DFT results

At the LDA on r2SCAN+rVV10 geometries level, a slab model of the orthorhombic Pca21 ZrO2 (001) surface (free-standing, 6 cation layers) (P ∥ c, 1×2 lateral cell, 2 OH⁻ on the positive end and 2 H⁺ on the negative end, 1 Zr replaced by Ta and 1 O replaced by N per 53 Å² cell, dopants in cation layer 1 counted from the negative face) (remark: the same calculation in r2SCAN+rVV10 missed its lab check) shows a segregation energy from the film's middle (negative if favorable) of -0.908 eV per Ta.